[PET-OMat-S (machine-learned potential)] trigonal NbP2Sb2Ti3 (P3m1, No. 156), +3% strain along the [0001] axis, no transverse cell relaxation: lowest optical phonon frequency at Γ (imaginary shown as negative) = 85.47 cm^-1
[r2SCAN+D3(BJ)-ATM] zinc-blende ZnSe (F-43m, No. 216), [001] axis strained uniaxially by -3%: static dielectric constant = 9.3; vs measured: unstrained ZnSe (F-43m): static permittivity 9.25 (300 K)
[r2SCAN+D3(BJ)] triclinic H4In3O4Tl (P1, No. 1): conduction-band effective mass = 0.35 m₀
[r²SCAN] Sc3Sn (P63/mmc): density of states within about 0.2 eV of the Fermi energy = 1.651 states/eV per atom
[GGA-PBEsol] NaAlSbH (R3m): static dielectric constant = 16.1
[PBE0] trigonal Al2C2Ca (P-3m1, No. 164), (0001)-plane biaxial strain: -3.6%: calculated band gap = 2.25 eV
[r²SCAN] AgAuI2 (C2/m): ρ = 6.583 g/cc, mean nearest-neighbour distance = 2.628 angstrom, length of lattice vector a = 7.293 angstrom, lattice parameter b = 6.658 angstrom, cell length c = 5.816 angstrom, lattice angle β of the conventional cell = 93.75 deg
[TM] trigonal Al2BInP4 (P3m1, No. 156): formation enthalpy = -0.13 eV per atom
[PET-OMat-S (machine-learned potential)] cubic AuSnZr6 (Pm-3, No. 200): lowest optical phonon frequency at Γ (imaginary shown as negative) = 89.52 cm^-1
[GLLB-SC] chalcopyrite-type BeP2Si: calculated band gap = 2.03 eV
[r²SCAN] Hf6PtAl2 (P-62m), at 4 GPa: lowest optical phonon frequency at Γ (imaginary shown as negative) = 87.58 cm^-1
[SevenNet-0 (machine-learned potential)] Hf2Mn3Ir (R-3m), -3% biaxial strain in the (11-20) plane (remark: not the ground state; doubtful: it relaxed to a cell whose proportions differ from the given one's by over 8%): lowest optical phonon frequency at Γ (imaginary shown as negative) = 74.92 cm^-1